PdSr$_2$, thin film exposing the (001) face, ca. 10 Å thick, outermost strontium exchanged for calcium; HSE06 hybrid DFT; theoretical band gap 0.00 eV
cesium tetrafluoroarsenate(III) (C2, #5), (100)-oriented surface, 7.6 Å thick; HSE06 hybrid DFT; ionization potential 7.73 eV
FeMnScB$_2$ (I-4m2, #119); DFT (PBEsol); stiffness matrix element C13 112.8 GPa; stiffness matrix element C33 420.9 GPa; stiffness matrix element C44 149.2 GPa; max. atomic spin moment m$_s$ 1.460 μ_B; Hill-averaged Poisson ratio 0.349
CsCl-type ruthenium monosilicide, $\mathrm{Rh_{Si}}$ defect, 1 out of 16; DFT (PBEsol); average DOS within approximately ±0.4 eV of the Fermi level 0.255 states/eV per atom
BaVF6 (R-3m); HSE06 hybrid DFT; ΔH$_f$ -3.55 eV per atom
LuO$_2$ (010) surface (C2/m, #12), 7.1 Å thick; r2SCAN meta-GGA; CBM depth below vacuum 1.46 eV
In3SbSe2 (I4/mmm), neutral Sb-on-In antisite (next to 1 Sb and 5 Se), 30-atom cell, from the pure elements; DFT (PBEsol); formation energy 0.80 eV
Al$_3$Dy, thin film exposing the (111) face, ≈7-Å-thick layer; DFT (PBEsol) (remark: doubtful); spin polarisation of the electronic states near the Fermi level -66.63 %
BaTeI (C2/m, #12), $\mathrm{V_{I}}^{0}$ defect, 30-site supercell, all Δμ = 0 relative to the elemental phases; PET-MAD-S 1.6 (machine-learned potential); formation energy 2.49 eV
KRuPb2O6 (P21/c); DFT (PBEsol); ΔH$_f$ -1.15 eV per atom
Mo$_2$TiHfN$_4$ (C2/m, #12); r2SCAN+SOC; average DOS within approximately ±0.4 eV of the Fermi level 0.394 states/eV per atom
SnSr$_2$O$_2$S$_2$ (010) surface (C2/m, #12), 9.5 Å thick; HSE06 hybrid DFT; ionization potential 4.20 eV
4H-silver iodide (P6$_3$mc, #186), 2D sheet, 1-layer; HSE06+D3; energy of cleavage 0.17 J m⁻²
Y$_2$Li$_2$IBr$_7$ (Cm, #8); r2SCAN+D3(BJ) (remark: doubtful); effective mass of electrons 0.98 m_e
ZrHf$_7$Si$_2$C$_4$ (Cm, #8); r2SCAN meta-GGA; polycrystalline shear wave velocity 3.214 km/s; Debye temperature Θ$_D$ from the average sound velocity 425.5 K
Ca4Ir2PdPtN4 (Fmmm); r2SCAN meta-GGA; theoretical band gap 0.00 eV